First-principles data

| crystal | symmetry | method | result |
|---|---|---|---|
| MoRh2Pt2 | C2/m | r2SCAN | calculated electronic band gap 0.0 eV |
| Pd4GeAs | Pnma | r2SCAN | NN Pd–As separation 2.43 Å; NN Pd–Ge separation 2.52 Å |